Q: What does r²SCAN+rVV10 give for holmium antimonide (HoSb) (Fm-3m, No. 225)?
A: The permittivity at 633 nm (ε1) is 8.2 and the permittivity at 633 nm (ε2) is 12.

Task: estimate the r²SCAN result for Ba2Pt4ZnIn3 (P-4m2, No. 115).
Answer: permittivity at 633 nm (ε1) -7.8 and permittivity at 633 nm (ε2) 13

Task: estimate the r²SCAN result for YPd4As2 (P42/mnm).
Answer: permittivity at 633 nm (ε1) -5.9 and permittivity at 633 nm (ε2) 16

Task: estimate the r²SCAN result for Ag3SiS4 (I-42m, No. 121).
Answer: permittivity at 633 nm (ε1) 3.1 and permittivity at 633 nm (ε2) 0.73

Q: What does r²SCAN give for La2Pd2GeSb (P-6m2, No. 187)?
A: The permittivity at 633 nm (ε1) is -0.94 and the permittivity at 633 nm (ε2) is 9.6.

Task: estimate the r²SCAN result for MgAg2Au9 (P4/mmm).
Answer: permittivity at 633 nm (ε1) -14 and permittivity at 633 nm (ε2) 3.3

Q: What does r²SCAN give for Mg2Rh12B7 (P-6)?
A: The permittivity at 633 nm (ε1) is -2.1 and the permittivity at 633 nm (ε2) is 27.

Task: estimate the r²SCAN result for HfTa2Mo (P4/mmm, No. 123).
Answer: permittivity at 633 nm (ε1) 1.8 and permittivity at 633 nm (ε2) 24